Computed values

Task: estimate the HSE03 result for the PtAgCu2 (100) surface in I4/mmm (4.0 Å film).
Answer: density of electronic states g(E) within roughly 0.2 eV on either side of the Fermi level 0.295 states/eV per atom

Q: What does GGA-PBEsol give for RuCo2Al3 in P4/mmm?
A: The density of electronic states g(E) within roughly 0.2 eV on either side of the Fermi level is 0.427 states/eV per atom.

Q: What does WC give for the LaNiBN (100) surface in P4/nmm (7.4 Å film) (remark: doubtful)?
A: The density of electronic states g(E) within roughly 0.2 eV on either side of the Fermi level is 0.482 states/eV per atom.

Q: What does SG4 give for the Ni2AuSn2Sb2 (10-11) surface in R-3m (7.3 Å film)?
A: The density of electronic states g(E) within roughly 0.2 eV on either side of the Fermi level is 0.470 states/eV per atom.

Task: estimate the rMS-RPBEl result for the palladium monoselenide (11-20) surface in R3m (15.9 Å film).
Answer: density of electronic states g(E) within roughly 0.2 eV on either side of the Fermi level 0.376 states/eV per atom

Task: estimate the GGA-PBEsol result for the SmRh2Ge2 (100) surface in I4/mmm (8.2 Å film).
Answer: density of electronic states g(E) within roughly 0.2 eV on either side of the Fermi level 2.189 states/eV per atom, spin polarisation of the electronic states near the Fermi level 81.22 % and maximum spin magnetic moment on a single atom 5.708 Bohr magnetons

Q: What does r2SCAN+SOC give for the (11-20) surface of Zr2PtPdGa2 in P-6m2 (8.9 Å film)?
A: The density of electronic states g(E) within roughly 0.2 eV on either side of the Fermi level is 0.765 states/eV per atom.

Q: What does r2SCAN meta-GGA give for the La3Cu2 (101) surface in I4/mmm (7.1 Å film)?
A: The density of electronic states g(E) within roughly 0.2 eV on either side of the Fermi level is 1.121 states/eV per atom.